Simulation summary

Crystal; System; Theory; Remark; Result
CaMgSi2O6 (amorphous); reaction Ca-O + H2 → Ca-H + H-O of one molecule with one Ca-O bond, at one 2.24 Å bond picked for a low transition state, with the attacked Ca bonded to 5 O, and the leaving O to 1 Si, 1 Mg and 1 Ca at angles of 99° and 107° to the bond; rev-vdW-DF2 on r2SCAN+rVV10 geometries; "barely checked against measurements; a learned potential made the glass; other bonds change too; probably about 0.2 eV too low, to judge by coupled cluster on molecules; the search is unsure in glasses with a metal; the attacked bond doesn't fully break"; "transition-state energy (relative to the free gas and the empty glass) 1.24 eV; activation barrier (from the molecule's lowest state beside the bond) 1.18 eV"
As2Se3 (amorphous); reaction As-Se + H2 → As-H + H-Se of one molecule with one As-Se bond, for one 2.44 Å As–Se bond chosen for its low-energy transition state, attacked As coordinated by 3 Se, leaving Se by 2 As, As–Se–As angle 84°; r2SCAN+rVV10; "barely checked against measurements; a learned potential made the glass; other bonds change too; probably about 0.2 eV too low, to judge by coupled cluster on molecules"; "transition-state energy (relative to the free gas and the empty glass) 1.10 eV; activation barrier (from the molecule's lowest state beside the bond) 0.87 eV"
fluorinated monoclinic ZrO2(-111) surface at a F coverage of 18.0 nm⁻²; "ligand transfer F* + TiCl4 → Cl* + TiFCl3, which hands Cl to a top Zr atom (originally bonded to 5 F and 3 O; already with 2 Cl in place of as many F), 1.33 nm² slab cell"; r2SCAN+rVV10; "this method missed its lab check on barriers; a lower path may exist; other bonds change too; the products lie above the transition state; the saddle covers only part of the step; the starting surface has a lower form; the surface is metastable, as it has a lower form"; transition-state energy (relative to the separated reactants) -0.37 eV
GeS2 (amorphous); reaction S-S + H2O → S-OH + H-S of one molecule with one S-S bond, arithmetic mean across 3 typical bonds; r2SCAN on r2SCAN+rVV10 geometries; "barely checked against measurements; a learned potential made the glass; probably about 0.2 eV too low, to judge by coupled cluster on molecules; many such bonds gave no path"; "transition-state energy (relative to the free gas and the empty glass) 2.68 eV; activation barrier (from the molecule's lowest state beside the bond) 2.86 eV"
amorphous Ta2O5; reaction Ta-O + H2S → Ta-SH + H-O of one molecule with one Ta-O bond, lowest found in a search over such bonds; r2SCAN+rVV10; "barely checked against measurements; a learned potential made the glass; probably about 0.2 eV too low, to judge by coupled cluster on molecules; the search is unsure in glasses with a metal; not counting bonds whose product is barely a minimum; the attacked bond doesn't fully break; a higher saddle may lie on the way"; transition-state energy (relative to the free gas and the empty glass) 0.74 eV
Nb2O5 (amorphous); reaction Nb-O + H2 → Nb-H + H-O of one molecule with one Nb-O bond, at a typical Nb–O–Nb linkage of 145°, breaking bond 1.86 Å, target Nb bonded to 6 O, leaving O to 2 Nb; PBE0-D3(BJ) on r2SCAN+rVV10 geometries; "barely checked against measurements; a learned potential made the glass; other bonds change too; probably about 0.2 eV too low, to judge by coupled cluster on molecules; the search is unsure in glasses with a metal; reducing the cations instead may be far more favourable; the attacked bond doesn't fully break"; "transition-state energy (relative to the free gas and the empty glass) 1.76 eV; activation barrier (from the molecule's lowest state beside the bond) 1.71 eV"
Al2SiO5 (amorphous); reaction Si-O + H2 → Si-H + H-O of one molecule with one Si-O bond, for cleavage of one typical Si–O bond of length 1.62 Å, Si center bound to 5 O, departing O bound to 1 Si and 2 Al, angles at O of 93° and 132° to the bond; PBE0-D3(BJ) on r2SCAN+rVV10 geometries; "barely checked against measurements; a learned potential made the glass; other bonds change too; probably about 0.2 eV too low, to judge by coupled cluster on molecules; the search is unsure in glasses with a metal; the attacked bond doesn't fully break"; "transition-state energy (relative to the free gas and the empty glass) 2.52 eV; activation barrier (from the molecule's lowest state beside the bond) 2.37 eV"
SiO2(101) (α-cristobalite, 4.9 single silanols/nm²); "reaction O-W(NtBu)2(NMe2)* + H → O-W(NtBu)2* + HNMe2 (ligand's removal by a hydrogen atom; following O-H* + W(NtBu)2(NMe2)2 → O-W(NtBu)2(NMe2)* + HNMe2; the grafted W is bonded to one O of the surface), A_cell = 1.63 nm²"; RPBE//r2SCAN+rVV10; not checked against measurements; "transition-state energy (relative to the separated reactants) -0.07 eV; reverse barrier (from the adsorbed products) 1.25 eV; overall barrier (largest rise from any state to a later one, desorption included) 0.49 eV"
borophosphosilicate glass (Si28B6P4O75, B:P:Si = 3:2:14); reaction Si-O + HBr → Si-Br + H-O of one molecule with one Si-O bond, at a typical Si–O–Si linkage of 141°, breaking bond 1.63 Å, target Si bonded to 4 O, leaving O to 2 Si; PBE0-D3(BJ) on r2SCAN+rVV10 geometries; "barely checked against measurements; the glass is a bond-switching model; probably about 0.2 eV too low, to judge by coupled cluster on molecules"; "transition-state energy (relative to the free gas and the empty glass) 1.80 eV; activation barrier (from the molecule's lowest state beside the bond) 1.86 eV"
amorphous SiC:H with a hydrogen content of 42 at.% (simulation cell Si40C44H60); reaction Si-C + CH3OH → Si-OCH3 + H-C of one molecule with one Si-C bond, at one 1.88 Å bond picked as typical, with the attacked Si bonded to 3 C and 1 Si, and the leaving C to 2 H and 2 Si at angles of 101°, 113° and 116° to the bond; rev-vdW-DF2 on r2SCAN+rVV10 geometries; "barely checked against measurements; the glass is a bond-switching model; probably about 0.2 eV too low, to judge by coupled cluster on molecules"; "transition-state energy (relative to the free gas and the empty glass) 2.91 eV; activation barrier (from the molecule's lowest state beside the bond) 2.83 eV"
hydrogenated amorphous silicon carbonitride (SiCN:H) with 21% H (modelled as Si46N32C26H28); reaction Si-C + H2 → Si-H + H-C of one molecule with one Si-C bond, at one 1.9 Å bond picked for a low product, with the attacked Si bonded to 2 N and 2 C, and the leaving C to 3 Si at angles of 110° and 117° to the bond; PBE0-D3(BJ) on r2SCAN+rVV10 geometries; "barely checked against measurements; the glass is a bond-switching model; other bonds change too; this glass's gap and easiest reactions may be those of defects; probably about 0.2 eV too low, to judge by coupled cluster on molecules"; "transition-state energy (relative to the free gas and the empty glass) 2.19 eV; activation barrier (from the molecule's lowest state beside the bond) 1.54 eV"
InGaZnO4 (amorphous); reaction In-O + NH3 → In-NH2 + H-O of one molecule with one In-O bond, at one 2.27 Å bond picked for a low product, with the attacked In bonded to 5 O, and the leaving O to 1 Ga, 2 Zn and 1 In at angles of 90°, 95° and 118° to the bond; r2SCAN on r2SCAN+rVV10 geometries; "barely checked against measurements; a learned potential made the glass; other bonds change too; probably about 0.2 eV too low, to judge by coupled cluster on molecules; the search is unsure in glasses with a metal; the attacked bond doesn't fully break; includes a lasting rearrangement of the glass"; transition-state energy (relative to the free gas and the empty glass) 2.01 eV